Simulation summary

compound; space group; case; method; remark; result
gas-phase reaction SnH3Br → SnH2Br + H; -; -; a collision-limit estimate on CCSD(T)//PBE0-D3(BJ); not checked against measurements; "log10 of the upper limit to the high-pressure-limit rate constant (s⁻¹) at 200 °C -17.3; log10 of the upper limit to the high-pressure-limit rate constant (s⁻¹) at 300 °C -11.3; log10 of the upper limit to the high-pressure-limit rate constant (s⁻¹) at 400 °C -7.0"
rutile TiO2 with 1 Ti replaced by Lu and 1 O by F in a supercell of 8 formula units; -; most stable arrangement identified, unstressed, Imm2 (No. 44), ideal rutile frame with a ≤ b; DFT-LDA; the same calculation in PBEsol on the r2SCAN+rVV10 structure missed its lab check; "optical dielectric constant ε_opt (E ∥ a) 6.48; ε^∞_bb 6.48; cc component of the high-frequency dielectric tensor ε∞ 7.39"
conversion of adsorbed CH2C and adsorbed oxygen into adsorbed CHC and adsorbed OH on Mo(110); -; -; r2SCAN+rVV10//rev-vdW-DF2; "the same calculation in rev-vdW-DF2 missed its lab check; only an estimate, as no saddle converged"; activation barrier with respect to the separately adsorbed reactants 1.04 eV
amorphous In-Ga-Zn oxide (In:Ga:Zn = 1:1:4); -; "O atom (bonded to 2 In, 1 Ga and 1 Zn; 3.72 Å from the defect) at interstitial H (charge +1; as a hydroxyl; nearest metals Zn at 2.3 Å, Ga at 2.5 Å, Zn at 2.5 Å, In at 2.6 Å and Zn at 2.9 Å)"; r2SCAN meta-GGA; "such values missed their lab check; a learned potential made the glass; includes a lasting rearrangement of the glass; the sign means little, as η is near 1"; "nuclear quadrupole coupling constant C_Q of ¹⁷O -2.30 MHz; asymmetry parameter η of the electric field gradient tensor 0.90"
gaseous AsMe2(SMe); -; name: (methanethiolato)dimethylarsine; binary-encounter-Bethe (BEB) theory on Hartree-Fock orbitals with an ωB97M-V threshold; not checked against measurements; "total electron-impact ionization cross section at 70 eV 16.7 Å²; total electron-impact ionization cross section at 100 eV 15.8 Å²; total electron-impact ionization cross section at 200 eV 12.0 Å²; total electron-impact ionization cross section at 500 eV 6.82 Å²; total electron-impact ionization cross section at 1000 eV 4.08 Å²"
gas-phase dissociative electron attachment e⁻ + SiH2(nPr) → SiH(nPr)⁻ + H; -; -; CCSD(T)//ωB97X-D3(BJ); not checked against measurements; thermodynamic threshold (T = 0 K) 2.08 eV
TiF4* on Si-terminated C54-TiSi2(111) precovered with 8.8 Si*/nm²; -; A = 1.36 nm²; optB88-vdW//rev-vdW-DF2; the same calculation in rev-vdW-DF2 missed its lab check on clean surfaces; "adsorption energy, with more negative values meaning stronger binding -0.36 eV; change in adsorption energy relative to the clean surface (positive = weaker binding) -0.05 eV"
CH3CH(CH3)CH3 adsorbed on the Mo/N-terminated (001) surface of β-Mo2N; -; -; detailed balance with unit sticking on optB88-vdW//rev-vdW-DF2; the same calculation in rev-vdW-DF2 missed its lab check on binding energies; "log10 of the thermal desorption rate constant k_des in s⁻¹ at 200 °C 9.1; log10 of the thermal desorption rate constant k_des in s⁻¹ at 300 °C 10.2; log10 of the thermal desorption rate constant k_des in s⁻¹ at 400 °C 10.9"
inward diffusion of H at the Cu(111) surface; -; the most weakly bound atom of an adsorbed layer of 15.8 H atoms/nm² (8 per cell), with the others left on the surface, from its most stable site on the surface to that up to 2.15 Å deep, no tunneling; r2SCAN+rVV10 + harmonic transition-state theory on rescaled rev-vdW-DF2 geometries and vibrations; not checked against measurements; "log₁₀ rate constant (s⁻¹) at 200 °C 7.3; log₁₀ rate constant (s⁻¹) at 300 °C 8.3; log₁₀ rate constant (s⁻¹) at 400 °C 9.1"
In-Ga-Zn oxide (amorphous, 1:3:2 metal atomic ratio); -; "10 non-hydroxyl O atoms (those within 4 Å of the defect) at interstitial H (charge -1; as a hydroxyl; nearest metals Ga at 2.4 Å, Ga at 2.4 Å, In at 2.6 Å, In at 2.6 Å and Ga at 3.0 Å)"; r2SCAN meta-GGA; "not checked against measurements; a learned potential made the glass; it may ionize in a larger cell; metals trap two of the electrons, and in HSE06 such forms are almost never as stable as charge +1; without the cell's charged background, about 0.2 eV higher per unit of positive charge"; average defect-induced change in the initial-state O 1s binding energy of the same atoms -0.24 eV
cubic platinum (Pt); Fm-3m, No. 225; copper on the platinum sublattice at the γus configuration for (111) slip by 1/6[11-2]; PBEsol on r2SCAN geometries; not checked against measurements; "segregation energy at the site closest to the fault plane (negative = bound) 0.046 eV; ΔE_seg (most favorable site near the fault, negative = segregation favored) -0.015 eV"
low-density a-InGaZnO4 (ρ = 5.53 g/cm³); -; "O atom (bonded to 1 In, 1 Ga and 1 Zn; 3.12 Å from the defect) at interstitial H (charge -1; as a hydroxyl; nearest metals Ga at 2.4 Å, In at 2.6 Å, In at 2.7 Å, Ga at 2.7 Å and Ga at 2.9 Å)"; r2SCAN meta-GGA; "not checked against measurements; a learned potential made the glass; metals trap two of the electrons, and in HSE06 such forms are almost never as stable as charge +1; without the cell's charged background, about 0.2 eV higher per unit of positive charge; with the core hole its sign may differ"; "O 1s BE shift (initial state only) vs. mean O BE of the defect-free film -0.17 eV; initial-state oxygen 1s core-electron binding energy minus that of the same atom without the defect -0.16 eV"